Calculated properties

r2SCAN-D4/SMD//B3LYP-D4 with no outer waters predicts that the aqueous conversion of [Zn(NO3)(OH)(H2O)3] (distorted octahedral, singlet, ligand bound by 2 O) to [Zn(NO3)(OH)(H2O)2] (tetrahedral, singlet, ligand bound by 1 O) (balanced by liquid water; ligand, in any protonation state: nitrate) (remark: not checked against measurements) has a ΔG⦵ at 25 °C of -2.2 kJ mol⁻¹.
PBE0-D3(BJ)/SMD//B3LYP-D4 gives the formation of GeH$_{2}$Cl(OH) and SH(GeH$_{3}$) from HCl and S(GeH$_{3}$)(GeH$_{2}$OH) in aqueous solution (1 M undissociated species in pure water, implicit solvent only) (remark: checked against only a few measurements) a ΔG at 25 °C of -28.9 kJ mol⁻¹.
r2SCAN+rVV10 predicts that the reaction Si-H + HF → Si-F + H2 of one molecule with one Si-H bond in hydrogenated amorphous silicon carbon nitride (SiCN:H) with 39 at.% H (model composition Si$_{36}$N$_{22}$C$_{28}$H$_{54}$) (at one 1.49 Å Si–H bond selected for a low transition-state energy, attacked Si coordinated by 1 H, 2 N and 1 C, leaving H by 1 Si) (remark: the glass is a bond-switching model; other bonds change too; the highest of 2 saddles; rough, as the saddle's unstable mode wasn't resolved) has a zero-point correction to E$_{TS}$, with the free gas and the empty glass as reference of -0.05 eV.
r2SCAN+rVV10 gives MoF6 adsorbed on a full inhibitor layer of 3-hexyne (bound by hexyne → C6H9* + ½ H2; 2.8 per nm²) on clean (100) surface of TiN (lateral cell area: 1.78 nm²) (remark: not checked against measurements; its electronic state is in doubt) an energy change on adsorption of the intact molecule (negative if bound) of -4.06 eV.
B3LYP-D4/C-PCM with 12 explicit outer waters gives aqueous [VO(O2)(OH)(H2O)2] (trigonal prismatic, singlet, ligand bound by 2 O; ligand, in any protonation state: peroxide) an average V–O bond distance to the ligand of 1.846 Å, a mean bond length ⟨V–O$_{oxo}$⟩ of 1.608 Å, an average vanadium–hydroxide bond distance of 1.840 Å, an average V–O$_{w}$ bond distance of 2.114 Å, a total number of HBs donated to the outer solvating waters of 5 and a number of H-bonds accepted from outer-shell waters of 5.
r2SCAN+rVV10 gives an antiparallel bilayer of CdI2-type PbCl2 on InSe sliding from AbbA BaC to AbbA CbA stacking (sites lettered from the bottom, anions in capitals, strained to a common lattice) (remark: not checked against measurements) a sliding barrier (out of AbbA BaC stacking) of 20.56 meV per unit cell, a sliding barrier per area (out of AbbA BaC stacking) of 1.433 meV/Å², a sliding barrier (out of AbbA CbA stacking) of 15.72 meV per unit cell and a peak interlayer shear stress (out of AbbA BaC stacking) of 293 MPa.
r2SCAN predicts that Mo self-diffusion along the Σ13 (431)[-111] symmetric tilt grain boundary in bcc Mo (remark: this method missed its lab check) has an energy barrier for molybdenum-vacancy migration parallel to [$\bar{1}$11] of 0.93 eV, an energy barrier for molybdenum-vacancy migration parallel to [2$\bar{5}$7] of 0.93 eV, a migration energy of the Mo self-interstitial atom (SIA) in the [$\bar{1}$11] direction of 0.54 eV and a migration energy of the Mo self-interstitial atom (SIA) in the [2$\bar{5}$7] direction of 0.54 eV.
rev-vdW-DF2 with HSE06 band edges predicts that W on Al's site in alpha-AlF3 (space group R-3c) (with the pure elements as reservoirs) (remark: not checked against measurements) has an E$_{form}$ (E$_{F}$ at midgap) of 6.89 eV and a lowest-formation-energy charge state at midgap of 1 e.
scalar-relativistic ωB97M-V gives a free pair of neutral chromium and tungsten atoms (lowest-energy state found, with respect to the isolated atoms) (remark: not checked against measurements) an interatomic potential at 0.3 Å of 9825.6 eV, an interatomic potential at 0.35 Å of 6540.0 eV, an interatomic potential at 0.4 Å of 4441.6 eV, an interatomic potential at 0.45 Å of 3089.8 eV, an interatomic potential at 0.5 Å of 2208.2 eV and an interatomic potential at 0.6 Å of 1194.8 eV.
RPBE on rescaled r2SCAN geometries gives a freestanding [2$\bar{1}$$\bar{1}$0]-oriented nanowire, 0.48 nm in diameter, of TaSi$_{2}$ (space group P6$_{2}$22) (6 atoms per unit cell, composition Ta$_{2}$Si$_{4}$) (remark: not checked against measurements; partly reconstructed from the ideal cut) an E − E$_{bulk}$ per atom at 0 K of 1.305 eV atom⁻¹ and an excess energy per unit nominal surface area at 0 K of 1.71 J m-2.
rev-vdW-DF2//r2SCAN+rVV10 predicts that NiSi(010) (Pnma, b < a and b < c) with 3.5 Cl atoms per nm² adsorbed on the clean surface (lateral cell area of 1.13 nm²) (remark: the starting surface has a lower form) has an electronic work function of 5.39 eV and a work function shift with respect to the unmodified surface of 0.52 eV.
CCSD(T)//PBE0-D3(BJ) predicts that the gas-phase reaction HfMe4 + NH3 → HfMe3(NH2) + CH4 (remark: not checked against measurements; the barrier from the reactants' complex may be much higher) has a ΔH^‡ at 298 K for one step, referenced to isolated reactants of 30.9 kJ mol⁻¹.
DLPNO-CCSD(T)/CBS//B3LYP-D4 plus ωB97M-V/SMD solvation predicts that the aq. reaction forming Al(OH)$_{3}$(H$_{2}$O) plus HfF(OH)$_{3}$ from HF plus Hf(OH)$_{3}$(OAl(OH)$_{2}$(H$_{2}$O)) (1 M undissociated species in pure water, implicit solvent only) (remark: checked against only a few measurements; the continuum hydrates HF too weakly) has a ΔG at 25 °C of -36.8 kJ mol⁻¹.
HSE06 gives Sb_ad on free-standing ML h-BN (remark: such sites, shapes and spins missed their lab check) an overall spin moment when the charge is +1 of 2 Bohr magnetons, a separation between the Sb atom and its closest neighbour, N, for q = +1 of 2.25 Å, a Q$_{B}$(Sb) at q = +1 of 0.70 e, an overall spin moment when the charge is 0 of 3 Bohr magnetons, an overall spin moment when the charge is -1 of 2 Bohr magnetons and a separation between the Sb atom and its closest neighbour, B, for q = -1 of 3.67 Å.
HSE06+D3(BJ) gives near-interface V_O, amorphous SiO$_{2}$ on 1L MoS$_{2}$ (site with bonds to 2 Si in the amorphous SiO$_{2}$ layer, 2.7 Å from interface 1, E$_{F}$ at the top of the monolayer MoS$_{2}$ valence band, with respect to O$_{2}$ molecules) (remark: one site in one model; not checked against measurements) an E$_{f}$ (q = +1) of 5.98 eV and an E$_{f}$ (q = 0) of 5.67 eV.
ωB97M-V//ωB97X-D3(BJ) gives the NH$_{2}$⁺ + RhCl + 2e⁻ fragmentation channel of gas-phase RhCl(NH$_{2}$) under electron impact (remark: not checked against measurements; a ground state's spin is unsure) a thermodynamic threshold energy at 0 K of 13.48 eV.
r2SCAN+rVV10 gives the reaction MoCl5 → MoCl4* + Cl* at a full inhibitor layer of hexanethiol (bound by HexSH + OH* → C6H13S* + H2O; 4.5 per nm²) on a-Al$_{2}$O$_{3}$ with an OH site density of 7.2 sites/nm² (lateral cell area: 1.11 nm²) (remark: not checked against measurements; a higher saddle may lie on the way; a surface atom is drawn up, over an unknown barrier; an unconfirmed saddle; one patch of a glass that a learned potential made; the slab has a lower form) an E$_{TS}$ − E(separated reactants) of 1.00 eV, an activation energy from the adsorbed state of 1.54 eV and a change in transition-state energy on inhibition, inhibited minus uninhibited, most favourable site on each surface of 2.76 eV.
RPBE//rev-vdW-DF2 gives the elementary step N$_{2}$H$_{4}$(ad) → NH$_{2}$NH(ad) + H(ad) on acac-modified Rh(111) (ligand density 1.9 nm⁻²) (1.57 nm² cell, acac: acetylacetonate) (remark: the barrier may be too high, as the path starts above the reactants' lowest state) an energy barrier for the surface reaction from the adsorbed initial state of 1.19 eV and a reverse activation barrier from the separately adsorbed products of 1.10 eV.
RPBE//r2SCAN+rVV10 predicts that imidazole adsorbed on bare W(110) surface (lateral cell area: 1.13 nm²) (remark: not checked against measurements) has an energy change on adsorption of the intact molecule (negative if bound) of -1.04 eV.
r2SCAN+rVV10 + spin-orbit coupling predicts that Sb on Mo's site in free-standing monolayer 2H-MoSe2 (remark: such values missed their lab check) has a transition level ε(+/0) measured from the VBM of -0.05 eV, a transition level ε(+/0) measured down from the CBM of 1.51 eV, an ε(+1/0) vs. vacuum of -5.53 eV, a transition level ε(0/-) measured from the VBM of 0.74 eV, a transition level ε(0/-) measured down from the CBM of 0.73 eV and an ε(0/-1) vs. vacuum of -4.74 eV.
LAK on r2SCAN geometries predicts that an O atom (bonded to 1 In and 2 Zn; 2.98 Å from the defect) at interstitial H (charge -1; as a hydroxyl; nearest metals Zn at 2.5 Å, Zn at 2.5 Å, Zn at 2.5 Å, Zn at 2.6 Å and Zn at 3.1 Å) in non-crystalline In–Ga–Zn oxide with [In]:[Ga]:[Zn] = 1:1:4 (remark: such values missed their lab check; a learned potential made the glass; metals trap two of the electrons, and in HSE06 such forms are almost never as stable as charge +1; the sign means little, as η is near 1) has an electric quadrupole coupling constant C_Q of the O-17 nucleus of 2.93 MHz.
LDA on r2SCAN+rVV10 geometries predicts that an isolated slab with 6 metal-atom layers built from bulk ferroelectric Pca21 Hf$_{0.5}$Zr$_{0.5}$O$_{2}$ in the (100) orientation (polar axis c, Hf and Zr in alternate planes, 1×2 cell, bare, doped with 1 La for Hf and 1 interstitial H per 51 Å² cell, dopants in the second cation layer at the face with the lower vacuum level before doping) (remark: the same calculation in r2SCAN+rVV10 missed its lab check; includes a move of the H to the surface) has an energy of segregation from the slab's innermost layers (negative when energetically favourable) of -0.929 eV per La.
RPBE//rev-vdW-DF2 gives the (110) surface plane of RhSi (space group Pnma) (outer planes as cut: Si/Si/Rh/Rh at depths of 0.0/0.4/0.8/0.9 Å, axes: 5.6 × 3.1 × 6.4 Å) (remark: not checked against measurements) a surface energy γ (at mid-range chemical potentials) of 1.6 J m-2.
r2SCAN+rVV10 predicts that tetragonal P42/nmc ZrO$_{2}$ with Ba and Nb substituting 3.12% and 6.25% of the cations, respectively (fully relaxed, single Zr$_{29}$Nb$_{2}$BaO$_{64}$ SQS) (remark: this method missed its lab check; the tetragonal cell is distorted, and is tetragonal only on average; the cell is held, and may deform if free) has a tr(ε^S)/3 (static, relative) of 45.7, a minimum principal value of the static relative permittivity tensor at fixed strain of 20.8, an intermediate principal clamped static permittivity ε^S of 54.7 and a maximum principal value of the clamped static dielectric tensor (constant strain) of 61.6.